{"compound": "chalcopyrite-type zinc silicon phosphide", "method": "r2SCANh, of the electrons alone, at long wavelengths", "double refraction": 0.008, "refraction index": 2.989, "measured": "size of the birefringence = 0.0065 (at 2066 nm, 77 K), refractive index = 3.06 (at 900 nm, in the basal plane, 300 K)"}